Calculated properties

With rev-vdW-DF2, we obtain for Janus SnSSe (P3m1) (P3m1 order with 50% unlike pairs) a mean atomic volume of 24.6 Å3/atom. With DFT-PBE, we obtain for a sheet of BiInSe2Te (-0.5% biaxial strain in its plane) (remark: doubtful) a conduction band minimum below the vacuum level of 4.50 eV. With DFT-PBEsol, we obtain for YSc2AlN4 (I-4m2) (+1.5% biaxial strain in the (001) plane) a mean atomic volume of 11.7 Å3/atom. With rSCAN, we obtain for GeTeSe$_4$ (Cmmm) (under 6 GPa) (remark: doubtful: the cells may differ in a second way, such as a distortion that only some of them made, so their differences needn't come from the stated change) a DOS near E$_F$ (about ±0.2 eV) of 0.363 states/eV per atom. Calculations on K$_2$BiCPO$_7$ (P2$_1$/m) (under uniaxial strain of +3% in the [100] direction) with DFT-PBEsol yield a unit-cell edge length a of 6.029 Å, a b of 7.074 Å, a c-axis lattice parameter of 9.681 Å, a crystallographic density D$_x$ of 3.557 g/cm^3, an average nearest-neighbour interatomic distance of 1.700 Å and a shortest C–neighbor distance in the first coordination shell of 1.249 Å. Calculations on TiPtSi$_2$ (Pmn2$_1$) (biaxially strained by -3% in the (100) plane, cell otherwise fixed) with DFT-PBE yield a DOS near E$_F$ (about ±0.2 eV) of 0.434 states/eV per atom, a strain-induced change in total energy of 30.75 meV atom⁻¹ and a mean in-plane stress σ$_∥$ (positive = tensile) of -11.98 GPa. Calculations on CdSnO$_2$ (P4mm) (under 3 GPa) with rev-vdW-DF2 yield a theoretical minimum vertical band gap of 1.055 eV. With DFT-PBE, we obtain for PbTi3Ge4 (Amm2) (on the lattice of PbSi3Ge4) an average nearest-neighbour interatomic distance of 2.618 Å and an average distance from the Ti site to its 4 nearest neighbors of 2.562 Å. With PET-MAD-S 1.6 (machine-learned potential), we obtain for L12 TaRh$_3$ (Pm$\bar{3}$m) an isotropic aggregate V$_P$ of 5.538 km/s, a transverse sound velocity v$_t$ of the polycrystalline aggregate of 3.195 km/s and a Debye temperature from elastic constants of 433.4 K. With DFT-PBEsol, we obtain for a two-dimensional structure of AgGaSeTe an average nearest-neighbour interatomic distance of 2.529 Å, a thickness excluding van der Waals radii of 4.330 Å, a unit-cell edge length a of 4.132 Å and an average distance from the Ag site to its 4 nearest neighbors of 2.467 Å. With RPBE, we obtain for FeCoNi$_2$B$_2$ (Fmm2) (uniaxial strain ∥ [010]: +2.4%, transverse dimensions constant) a DOS near E$_F$ (about ±0.2 eV) of 0.820 states/eV per atom, a spin polarisation of the electronic states near the Fermi level of -37.62 % and a largest local spin magnetic moment μ$_{spin}$ of 2.150 Bohr magnetons. With DFT-PBE, we obtain for cubic SrZrO$_3$ (Pm$\bar{3}$m) a theoretical minimum vertical band gap of 3.610 eV. Calculations on Cd$_3$Mg$_4$O$_7$ (Imm2) (under uniaxial strain of -1% in the [010] direction) with DFT (LDA) yield a m$_e$* of 0.23 m_0. Calculations on MgCdZn$_2$S$_4$ (P3m1) (under uniaxial strain of +0.75% in the [11$\bar{2}$0] direction) with DFT-PBE yield a mean atomic volume of 22.4 Å3/atom. Calculations on CdZnW$_2$O$_8$ (P2) (uniaxial strain ∥ [010]: +3%, transverse dimensions constant) with HSE06@PBE yield a theoretical minimum vertical band gap of 4.772 eV. With DFT-PBEsol, we obtain for ZnGa$_2$Se$_4$ (Ama2) a mean atomic volume of 23.5 Å3/atom.